With DFT-r2SCAN, we obtain for Hf6MoFe5 [Cmmm, no. 65] an avg. Bader charge (Hf) of 1.23 e, an avg. Bader charge (Mo) of -1.22 e and an avg. Bader charge (Fe) of -1.23 e.
With r²SCAN+rVV10, we obtain for Ag5Au2Te4 [C2/m, no. 12] an avg. Bader charge (Ag) of 0.20 e, an avg. Bader charge (Au) of -0.30 e and an avg. Bader charge (Te) of -0.10 e.